Calculated properties

AlLaPt [P4/nmm] / MACE-MPA-0 (machine-learned potential) / bulk elastic modulus 83 GPa